Computed values

1. 2H-tungsten(IV) selenide, Al_i: DD-RSH-CAM dNN(Al–Se) at q = +3 2.51 Å, dNN(Al–Se) at q = +2 2.55 Å